Task: estimate the vdW-DF-C09 result for rhombohedral ordered CdS0.8Se0.2 [R3m] (under an applied pressure of 2 GPa).
Answer: hole effective mass (harmonic mean over directions) 0.330 m_e

Task: estimate the WC result for a sheet of MnCl2.
Answer: hole effective mass (harmonic mean over directions) 1.053 m_e, average two-dimensional elastic modulus E2D 34.10 N/m and maximum local spin moment 4.618 μ_B

Q: What does LDA give for monoclinic PbSe2Te2Zn3 [Pm] (remark: doubtful)?
A: The hole effective mass (harmonic mean over directions) is 0.533 m_e.

Task: estimate the PBE+D3(BJ) result for InGa3Se3S [P3m1].
Answer: hole effective mass (harmonic mean over directions) 0.248 m_e

Task: estimate the BLYP result for tetragonal Au2S4SiZn [I-42m] (remark: doubtful).
Answer: hole effective mass (harmonic mean over directions) 0.235 m_e

Q: What does r2SCAN give for tetragonal GeSc2Se2Te2 [I-4m2] (-1% (001) biaxial strain)?
A: The hole effective mass (harmonic mean over directions) is 0.199 m_e, the E_strained − E_unstrained is 2.616 meV/atom and the direction-averaged in-plane stress σip (positive for tension) is -1.565 GPa.

Task: estimate the PBE result for monoclinic ordered In0.125Ga0.875P0.625As0.375 [Cm].
Answer: hole effective mass (harmonic mean over directions) 0.130 m_e

Task: estimate the rev-vdW-DF2 result for cubic SrTiO3 [Pm-3m] (at 20 GPa) (remark: doubtful).
Answer: hole effective mass (harmonic mean over directions) 1.057 m_e

Task: estimate the GFN1-xTB (tight binding) result for rock-salt AgBr [Fm-3m] (+1% (111) biaxial strain) (remark: doubtful).
Answer: hole effective mass (harmonic mean over directions) 0.703 m_e
Measurements on unstrained AgBr (Fm-3m) find a hole mass of 0.79 m_e (single crystal, polaron mass; one of two values from band anisotropy, cyclotron resonance).

Q: What does PBEsol give for MgAl2ZrO6 [P4/mmm] (remark: doubtful)?
A: The hole effective mass (harmonic mean over directions) is 0.868 m_e.

Q: What does GFN1-xTB (tight binding) give for trigonal GeSi2 [P-3m1] (ε_[1-100] = +2.4%, uniaxial)?
A: The hole effective mass (harmonic mean over directions) is 0.229 m_e, the E_strained − E_unstrained is 4.437 meV/atom and the uniaxial stress σ (positive in tension) is 2.611 GPa.

Q: What does RPBE+D3 give for trigonal ordered Mg0.5Zn0.5Se [P3m1] (ε_[11-20] = +0.75%, uniaxial)?
A: The hole effective mass (harmonic mean over directions) is 0.371 m_e.

Task: estimate the PBE result for rhombohedral C5Hf2Si3 [R3m].
Answer: hole effective mass (harmonic mean over directions) 0.433 m_e, elastic tensor component C11 303.1 GPa, elastic tensor component C12 97.37 GPa, elastic tensor component C13 97.38 GPa and elastic tensor component C33 357.2 GPa

Task: estimate the PBE result for InSn2NbO6 [P4/mmm].
Answer: hole effective mass (harmonic mean over directions) 0.691 m_e

Task: estimate the PBEsol result for tetragonal ordered Sc0.5In0.5N [P4/mmm] (ε_[110] = +1%, uniaxial) (remark: doubtful).
Answer: hole effective mass (harmonic mean over directions) 0.585 m_e

Task: estimate the PBE+D3(BJ) result for B3 AlAs (ε_[001] = -1.2%, uniaxial).
Answer: hole effective mass (harmonic mean over directions) 0.283 m_e, E_strained − E_unstrained 0.753 meV/atom and uniaxial stress σ (positive in tension) -0.864 GPa

Q: What does PBE give for tetragonal ordered Ga0.8Al0.2As [I-4m2]?
A: The hole effective mass (harmonic mean over directions) is 0.077 m_e, the G_Hill is 40.58 GPa, the Young's modulus (Voigt–Reuss–Hill average) is 99.98 GPa, the Poisson's ratio (Voigt–Reuss–Hill average) is 0.232 and the theoretical Vickers hardness (Hv, empirical model) is 6.128 GPa.

Q: What does LDA give for Zn2STe [P3m1] (+1.12% shear strain between [1-100] and [11-20])?
A: The hole effective mass (harmonic mean over directions) is 0.237 m_e, the E_strained − E_unstrained is 0.231 meV/atom and the shearing stress (τ) is 0.283 GPa.

Q: What does r2SCAN+D3(BJ) give for hexagonal B4N3P [P-6m2] (remark: doubtful: the gap is so narrow that the bands may be inverted)?
A: The hole effective mass (harmonic mean over directions) is 0.040 m_e.

Q: What does r2SCAN+rVV10 give for NaP2SbSe6 [C2]?
A: The hole effective mass (harmonic mean over directions) is 1.033 m_e.

Task: estimate the LDA result for K2NiF4-type Ca2O4Si.
Answer: hole effective mass (harmonic mean over directions) 1.118 m_e

Task: estimate the SCAN result for trigonal F6Li2Zr (remark: doubtful).
Answer: hole effective mass (harmonic mean over directions) 2.209 m_e

Q: What does PBEsol give for orthorhombic GeO8Ti2Zr [Imm2] (lattice parameters set to HfZrTi2O8 values)?
A: The hole effective mass (harmonic mean over directions) is 2.317 m_e.

Task: estimate the rev-vdW-DF2 result for h-BN [P63/mmc] (+1% uniaxial strain along [11-20]) (remark: doubtful).
Answer: hole effective mass (harmonic mean over directions) 0.956 m_e

Q: What does LDA give for Y3Sc2Ga3N8 [Cm] (remark: doubtful)?
A: The hole effective mass (harmonic mean over directions) is 1.683 m_e.

Task: estimate the r2SCAN result for ScTaO4 [Cmmm].
Answer: hole effective mass (harmonic mean over directions) 2.147 m_e

Q: What does PBEsol+D3 give for orthorhombic ClLiO2Se2 [Imm2] (lattice parameters set to LiS2O2Cl values)?
A: The hole effective mass (harmonic mean over directions) is 0.979 m_e.

Task: estimate the r2SCAN result for trigonal Ga5InN6 [P3m1].
Answer: hole effective mass (harmonic mean over directions) 0.540 m_e

Q: What does SCAN give for trigonal GaIn5P6 [P3m1] (uniaxially strained by +1.5% along [0001], zero transverse strain)?
A: The hole effective mass (harmonic mean over directions) is 0.165 m_e.

Task: estimate the r2SCAN result for orthorhombic AlInO4Zn [Imma] (uniaxially strained by -4.5% along [010], zero transverse strain) (remark: doubtful).
Answer: hole effective mass (harmonic mean over directions) 1.371 m_e and E_strained − E_unstrained 21.75 meV/atom

Task: estimate the LDA result for rhombohedral AgHf2IrSn2 [R3m] (ε_[1-100] = +0.8%, uniaxial).
Answer: hole effective mass (harmonic mean over directions) 0.412 m_e, E_strained − E_unstrained 0.675 meV/atom and uniaxial stress σ (positive in tension) 1.371 GPa

Task: estimate the LDA result for an ultrathin sheet of Bi2S3 (uniaxial strain εxx = +1.5%, x ∥ shortest lattice vector) (remark: doubtful).
Answer: hole effective mass (harmonic mean over directions) 1.266 m_e